DFT results

Formula & Symmetry & System & Functional & Remark & Result \\
\hline
gaseous CF3CHCF & - & - & ωB97M-V//ωB97X-D3(BJ) & not checked against measurements & adiabatic ionization potential with rearrangement of the cation 6.84 eV \\
amorphous In-Ga-Zn oxide (In:Ga:Zn = 1:2:1) & - & O atom (neighbours Zn at 1.86 Å (which has 3 O), Ga at 1.94 Å (6 O), Zn at 1.97 Å (4 O); 2.3 Å from the defect) at interstitial H (charge 0; as H on metal; nearest metals Zn at 1.7 Å, Zn at 2.6 Å, Ga at 2.9 Å, Ga at 3.2 Å and Zn at 3.3 Å) & HSE06 on r2SCAN geometries & a learned potential made the glass; the structure isn't a minimum in HSE06; this form is never the stable one in HSE06 & ¹⁷O isotropic hyperfine coupling constant -50.0 MHz; ¹⁷O HFC tensor principal value of least magnitude -7.0 MHz; principal ¹⁷O hyperfine coupling constant of intermediate magnitude -8.0 MHz; largest-magnitude principal component of the oxygen-17 hyperfine interaction -133 MHz \\
Co(0001) (clean) vs. a-SiO$_{2}$ (4.1 OH nm⁻²) & - & initial uptake of MoCl5 after the inhibitor acetylacetone (enol) (100 Pa; a full layer wherever it stays), precursor pressure of 10 Pa & transition-state theory on rev-vdW-DF2//r2SCAN+rVV10 (no better than guessing on published processes) & this method missed its lab check on sticking probabilities; first steps on ideal surfaces, not a film's selectivity; one patch of a glass that a learned potential made; the limits are for a further step that takes 1 s or no time; the slab has a lower form; this approach missed its lab check on selectivity; uptake on Co(0001) is rough; uptake on SiO2 may be too low & lower bound on log10 of the ratio of uptake rates, Co(0001) to SiO$_{2}$, at 250 °C -6.4; lower bound on log10 of the ratio of uptake rates, Co(0001) to SiO$_{2}$, at 400 °C -7.6; upper bound for the uptake rate on Co(0001) relative to that on SiO$_{2}$, as log10, at 250 °C 1.7; upper bound for the uptake rate on Co(0001) relative to that on SiO$_{2}$, as log10, at 400 °C 1.4 \\
Mo & Im$\bar{3}$m & Ag replacing Mo at the peak of the γ-surface path for a 1/2[11$\bar{1}$] displacement on (112) & r²SCAN & - & silver Bader net charge at the nearest site to the fault plane -0.60 e; nearest-neighbour distance of Ag at the site closest to the fault plane 2.726 Å; Bader charge on Ag in the bulk-like region far from the fault -0.61 e; shortest interatomic distance to Ag at a site far from the fault 2.789 Å; V$_{rel}$ (far from the fault) 1.3 Å³ \\
gas-phase reaction Co(thd)3 → Co(thd)2 + thd & - & thd: 2,2,6,6-tetramethyl-3,5-heptanedionato & a collision-limit estimate on r2SCAN-D4//PBE0-D3(BJ) & not checked against measurements; the functionals disagree widely & upper limit of log10 k∞ (k∞ in s⁻¹) at 200 °C -7.4; upper limit of log10 k∞ (k∞ in s⁻¹) at 300 °C -2.0; upper limit of log10 k∞ (k∞ in s⁻¹) at 400 °C 1.8 \\
θ-TaN(0001), with a full layer of NH in the places of the next N & - & surface Ta atom (bonded to 6 N; 4.1 Å below the surface's top heavy atom; one of 12 alike) & RPBE ΔSCF on r2SCAN+rVV10 geometries & its lab check passed, but had no case like this; an idealized termination; the slab is probably too thin, so it may be 0.4 eV off; its calibration, in a metal, may not carry over & Ta 4f7/2 core-electron binding energy (CEBE) from E$_{F}$ on a scale anchored to one measured line 22.90 eV \\
binding of Cl⁻ to [CoCl$_{3}$(H$_{2}$O)$_{3}$] in water to give [CoCl$_{4}$(H$_{2}$O)$_{2}$]⁻ and H$_{2}$O & - & - & r2SCAN-D4/SMD//B3LYP-D4 with no outer waters & the same calculation in ωB97M-V/SMD missed its lab check; the method's mean absolute error on like measurements is 8.8 log units; a closed shell was kept, though an open one is lower; a structure keeps a stray imaginary mode & lg K for complex formation at 25 °C 4.9 \\
H atom transfer from adsorbed CH$_{3}$CH(CH$_{2}$)CH$_{3}$ to the Al-terminated θ-CuAl$_{2}$(001) surface, leaving CH$_{3}$C(CH$_{2}$)CH$_{3}$* & - & - & r2SCAN+rVV10//rev-vdW-DF2 & not checked against measurements & Δ$_{r}$E for separately adsorbed species 0.19 eV \\
adsorbate-free Cu$_{2}$O(111) & - & ordered monolayer of the carboxylic acid C12H24O2 (R-COOH → RCOO* + H*, R = undecyl, H* on a surface anion) & BEEF-vdW on rev-vdW-DF2 geometries & this kind of calculation missed its lab check; a non-stoichiometric surface may be more stable; at one density or more, not every molecule is bonded to the surface; at one density or more, protons moved, so the layer isn't quite the equation's product; at one density or more, includes a rearrangement of the surface & packing density with the lower energy per molecule (3.23 vs. 4.84) 3.23 molecules/nm² \\
4H-SiC & P63mc & K on C's site, on the 2b site with 4 Si neighbours at a mean 1.88 Å & HSE06 & a lower state may be missing; the host's gap may be too narrow & (+2/+1) level relative to the valence band maximum 1.44 eV; (+2/+1) level's depth below the conduction band minimum 1.70 eV \\
heterobilayer with HfSe$_{2}$ on top of polar CuInP$_{2}$Se$_{6}$ & - & polar layer strained into a √3×√3 on 1×1 coincidence cell at 30° rotation, with both its copper side and its dipole facing HfSe$_{2}$ & optB86b-vdW & not checked against measurements & VBM relative to the vacuum level above -5.616 eV; E$_{CBM}$ w.r.t. the vacuum above the top surface -5.137 eV \\
low-density amorphous InGaZnO$_{4}$ (4.75 g/cm³) & - & In atom (bonded to 5 O; 3.75 Å from the defect) at an O vacancy (charge 0; the missing O was bonded to 3 In and 1 Ga; nearest metals In at 1.6 Å, In at 2.2 Å, In at 2.5 Å, Ga at 2.6 Å and Zn at 3.4 Å) & r²SCAN & such values missed their lab check, which had only other elements; a learned potential made the glass & ¹¹⁵In NMR quadrupolar coupling parameter C_Q 266 MHz; EFG tensor asymmetry 0.45 \\
the aqueous cleavage of the Si-Si bond of SiH2(OH)-SiH(SiH3)2 (a cluster model of silicon) by HF & - & 3 further explicit waters, etchant at 1 mol/L, associative path & LC-ωPBE-D3(BJ)/SMD//B3LYP-D4 & this method missed its lab check & overall free-energy barrier ΔG‡ (25 °C, largest climb from the reactants or any earlier minimum) 88.8 kJ/mol; log10 of the per-bond transition state theory rate in s⁻¹ at 25 °C in 1 M etchant -2.8 \\
Si(001)–Si$_{4}$O$_{5}$N$_{2}$ interface & - & Si atom (bonded to 1 H at 1.61 Å and 3 Si at 2.33 to 2.35 Å; bonded to the added H; 7.3 Å into the Si from the interface) at interstitial H (charge +1; 8.0 Å into the Si from the interface) in a stack & HSE06 ΔSCF & atoms' shifts narrowly missed their lab check; one small model of the interface; the frozen core made Si's shifts 12% too large in test molecules & Si 2p CLS vs. the same atom with the defect absent 1.08 eV \\
isolated Ru atom on substrate-free 1H-WS$_{2}$ single layer with two side-by-side through-thickness S divacancies & - & adatom at its adsorption site, supercell with 77 sheet atoms & HSE06+rVV10 on r2SCAN+rVV10 geometries & - & absolute HOMO level on the vacuum scale, atom side -5.60 eV; LUMO energy relative to the vacuum level on the atom's side -4.52 eV \\
Cl at the Σ7 (21-30)[0001] symmetric tilt grain boundary in hcp Ru & - & one solute atom per 0.61 nm² & r²SCAN & this method missed its lab check & segregation energy at the preferred site with respect to the substitutional position in bulk Ru (negative = exothermic) -2.16 eV \\
α-cristobalite SiO2(101) with 4.9 single silanols per nm² & - & reaction O-H* + Y(MeCp)3 → O-Y(MeCp)2* + MeCpH (first ligand exchange), 1.63 nm² cell & ωB97M-V//r2SCAN+rVV10 & not checked against measurements & ΔE$_{ads}$ before reaction (negative if bound) -1.48 eV; E(separated products) − E(separated reactants) -0.84 eV; reaction energy from separated reactants to separated products, best site found -1.22 eV; reaction energy from separated reactants to adsorbed products, before desorption -1.63 eV; energy of desorption of the gaseous product 0.79 eV \\
pair of neutral Ca and Kr atoms in vacuum & - & lowest-energy electronic solution found, interaction potential in units of the bare nucleus–nucleus Coulomb energy & scalar-relativistic r2SCAN & not checked against measurements & screening function of the repulsive pair potential at 2 Å 0.000881; screening function of the repulsive pair potential at 2.2 Å 0.000495; screening function of the repulsive pair potential at 2.4 Å 0.000287; screening function of the repulsive pair potential at 2.6 Å 0.000177; screening function of the repulsive pair potential at 2.8 Å 0.000118; screening function of the repulsive pair potential at 3 Å 8.49e-05 \\
O interstitial in 3:2:1 (In:Ga:Zn) amorphous In-Ga-Zn oxide & - & at a site where it rests at charge 0 as a peroxide ion, with O bonded to In at 2.13 Å, and O bonded to In at 2.26 Å, In at 2.36 Å, In at 2.37 Å & HISS & a learned potential made the glass; not checked against measurements, and a related check on crystals missed; a single hole may be bound too weakly; one site in one model & defect correlation energy U_eff -1.80 eV \\
pair of neutral P and Sn atoms in vacuum & - & lowest-energy electronic solution found, vs. two non-interacting atoms & scalar-relativistic PBE0 & not checked against measurements & interaction potential at an internuclear distance of 1.2 Å 50.87 eV; interaction potential at an internuclear distance of 1.3 Å 33.57 eV; interaction potential at an internuclear distance of 1.4 Å 21.62 eV; interaction potential at an internuclear distance of 1.5 Å 13.26 eV; interaction potential at an internuclear distance of 1.6 Å 7.439 eV; interaction potential at an internuclear distance of 1.8 Å 0.826 eV \\
pair of neutral Na and Mg atoms in vacuum & - & lowest-energy electronic solution found, vs. two non-interacting atoms & scalar-relativistic PBE0 & not checked against measurements & interaction potential at an internuclear distance of 0.35 Å 905.8 eV; interaction potential at an internuclear distance of 0.4 Å 644.5 eV; interaction potential at an internuclear distance of 0.45 Å 474.7 eV; interaction potential at an internuclear distance of 0.5 Å 362.1 eV; interaction potential at an internuclear distance of 0.6 Å 233.6 eV; interaction potential at an internuclear distance of 0.7 Å 155.6 eV \\
the transition state of the gas-phase reaction NH3 + cyclo[OSiH2OSiH2OSiH2OSiH2] → NH2SiH2OSiH2OSiH2OSiH2OH & - & singlet path; second reactant: a molecular model of a siloxane ring of four Si; surface modeled: silica & ωB97X-D3(BJ) & - & bond-breaking H···N distance 1.09 Å; H–N Mayer BO (bond being broken) 0.79; bond-breaking Si···O distance 2.34 Å; Si–O Mayer BO (bond being broken) 0.28; d(H–O) of the forming bond 1.51 Å; Mayer's bond order for the nascent hydrogen-oxygen bond 0.19 \\
SnO$_{2}$(110) (rutile, fluorinated, F coverage 9.3 nm⁻²) & - & reaction SnCl2* + F* + SiCl4(g) → SnCl3* + SiFCl3(g) at a top Sn atom (originally bonded to 5 O and 1 F), 1.29 nm² slab cell & rev-vdW-DF2//r2SCAN+rVV10 & not checked against measurements; a state may be metastable; sensitive to the slab's thickness & reaction energy for uptake of the ligand -0.67 eV \\
hydroxylated monoclinic HfO2(-111), with 2.3 terminal OH and 2.3 bridging OH per nm² & - & surface Hf atom (bonded to 6 O, and to N of the adsorbate; 1.8 Å below the adsorbate-free surface's top heavy atom; one of 2 alike) beside the adsorbed product of the step O-Hf(C5H5)(NMe2)2* + O3 → O-Hf(C5H5)(NMe2)(NMeCH2-OOOH)* (earlier: HfCp(NMe2)3 binds at O-H and loses NMe2 as HNMe2), coverage 0.76 per nm² & r2SCAN ΔSCF on r2SCAN+rVV10 geometries & its lab check passed, but had no case like this; the product may have lower forms; less sure for a transition metal in a compound & Hf 4f7/2 core-level shift with respect to the substrate line 0.02 eV; Hf 4f7/2 initial-state shift vs. the substrate line 0.05 eV; final-state term of ΔE$_{B}$(Hf 4f7/2) relative to the substrate peak -0.03 eV \\